AgZn7 in Fm-3m by r2SCAN => mean Bader atomic volume of silver 17.4 Å3, mean Bader atomic volume of zinc 14.1 Å3
YRhPdZn in F-43m by r2SCAN => dNN(Rh–Zn) 2.80 Å, dNN(Y–Pd) 2.80 Å, dNN(Y–Rh) 2.80 Å
ZrFeZn2 in Cmcm by r2SCAN => Zr 4d PDOS per atom integrated over occupied states 3.5, DOS-weighted average of E − EF over occupied Zr 4d states -1.81 eV, Fe 3d PDOS per atom integrated over occupied states 6.8, DOS-weighted average of E − EF over occupied Fe 3d states -2.52 eV, Zn 3d PDOS per atom integrated over occupied states 9.9, DOS-weighted average of E − EF over occupied Zn 3d states -7.36 eV
V4W2Ga3C3 in C2/c by r2SCAN => mean Bader atomic volume of vanadium 9.3 Å3, mean Bader atomic volume of tungsten 14.6 Å3, mean Bader atomic volume of gallium 16.9 Å3, mean Bader atomic volume of carbon 10.0 Å3
Sr5SeS4 in C2/m by r²SCAN + SOC => SOC-corrected r2SCAN band gap 2.72 eV
Ba2CaPt2 in Immm by r2SCAN => first-neighbor distance r(Pt–Pt) 2.92 Å, dNN(Ca–Pt) 2.99 Å, dNN(Ba–Pt) 3.25 Å
ScHfSb in P4/nmm by r2SCAN => heat of formation -0.76 eV atom⁻¹
BaIr2Si2 in I4/mmm by r2SCAN => Ba 5p PDOS per atom integrated over occupied states 6.0, DOS-weighted average of E − EF over occupied Ba 5p states -13.69 eV, Ir 5d PDOS per atom integrated over occupied states 8.2, DOS-weighted average of E − EF over occupied Ir 5d states -3.63 eV, Si 3p PDOS per atom integrated over occupied states 3.0, DOS-weighted average of E − EF over occupied Si 3p states -3.87 eV
ZrCoSn in P-62m by r2SCAN => reflectivity at 450 nm 53 %, reflectivity at 550 nm 54 %, reflectivity at 633 nm 55 %, reflectivity at 650 nm 54 %
AgGe2O2(AsO4) in C2/c by r2SCAN => ΔE_hull 129 meV atom⁻¹, cohesive energy per atom 4.39 eV atom⁻¹, calculated density 5.27 g/cc
BaTbNpO6 in P-31c by r2SCAN => electron density-of-states effective mass 34 m0, effective density of states at the conduction band edge at 300 K 4.9e+21 cm^-3, splitting between the lowest and second-lowest conduction bands 0.00 eV, hole eff. mass 4.9 m0, density of states effective mass of holes 7.0 m0, valence band effective density of states Nv at 300 K 4.6e+20 cm^-3
Li3Cd2IrO6 in C2/m by r2SCAN => Cd 4d contribution to N(EF) in states per eV per Cd atom 0.007, Ir 5d contribution to N(EF) in states per eV per Ir atom 1.03, O 2p contribution to N(EF) in states per eV per O atom 0.11
Bi2CuMnS5 in Cmc21 by r2SCAN => electronic DOS at the Fermi energy 0.25 per eV per atom
C10H10N4O in Cc by r²SCAN + SOC => valence-band spin splitting Δv 0.00 meV, SOC-induced conduction-band spin splitting 0.00 meV
Ba4Sr5Ca4 in I4/m by r2SCAN => cell volume per atom 55.1 Å³ per atom
Cu3O2(AsF6) in C2/m by r²SCAN+rVV10 => cell volume per atom 13.7 Å³ per atom